Simulation summary

| Compound | Space group | System | Functional | Lowest optical-branch frequency at the BZ center (negative for an imaginary mode) [cm⁻¹] |
|---|---|---|---|---|
| Ag2CdZrS4 | No. 121 | (100)-plane biaxial strain: -1.5% | r2SCAN meta-GGA | 33.69 |
| CN6O | No. 62 | P = 8 GPa | rVV10 | 51.23 |
| Ga4B2As3Sb3 | No. 156 | (0001)-plane biaxial strain: +0.5% | r2SCAN meta-GGA | 35.30 |
| KCl2 | No. 139 | - | DFT (PBEsol) | 33.18 |
| Ag2CdSiSe3Te | No. 8 | (100)-plane biaxial strain: -3% | r2SCAN meta-GGA | 20.17 |
| At2Cl | No. 5 | - | DFT-LDA | 19.82 |
| VCoGe | No. 216 | - | optB86b-vdW | 251.1 |
| Sr3VO4 | No. 13 | - | DFT (PBEsol) | 89.89 |
| Sc2GaP | No. 63 | (001)-plane biaxial strain: -1% | r2SCAN meta-GGA | 83.77 |
| Sn4Se3Te | No. 166 | - | PET-MAD-S 1.6 (machine-learned potential) | -33.69 |
| delta-tungsten mononitride | - | +5.4% shear deformation between [1-100] and [11-20] | DFT (PBEsol) | 439.6 |
| CoSn | No. 194 | - | DFT (PBEsol) | 149.8 |
| RbCu2VS4 | No. 40 | - | HSE06 hybrid DFT | 38.70 |
| CuAgHgSnSe2Te2 | No. 5 | (010)-plane biaxial strain: +1.6% | PET-OMat-S (machine-learned potential) | 26.23 |
| LaNb2Ru3 | P4/mmm | - | DFT (PBEsol) | 58.83 |
| MoSi2-type Cr2Al | - | (110)-plane biaxial strain: +0.8% | r2SCAN meta-GGA | 225.3 |